Simulation summary

[DFT-LDA] VW₂HfN₂ [P4mm], external pressure of 8 GPa: change in cell volume = -2.335 %
[MACE-MPA-0 (machine-learned potential)] GaInBi₂O₆ [P6̄m2]: E_form = -1.6 eV/atom
[GGA-PBEsol] AlHf₅SiC₃ [R3m], +1% equibiaxial strain in (0001): V/N = 15 Å^3/atom
[GGA-PBE] NbLiO₃ [C2/m], +0.5% equibiaxial strain in (001): calculated bandgap energy = 3.6 eV [measured: unstrained NbLiO3 (R3c): band gap 4.0 eV (approximate value)]
[GGA-PBEsol] In2AlN3 [Cmc21], +2.25% biaxial strain in the (100) plane: maximum distance from In to its first-shell neighbors = 2.216 Å, strain component in the direction normal to (100) = -1.627 %
[GGA-PBEsol] CuAu-I ordered GaInAs₂ [P4̄m2]: V/N = 25 Å^3/atom
[GGA-PBEsol] GeSiO₄ [Pmn2₁], +4.5% shear, axes [001] and [100]: me* = 0.37 m_e
[DFT-LDA] ScB₃N₄ [P3m1]: calculated direct band gap = 1.815 eV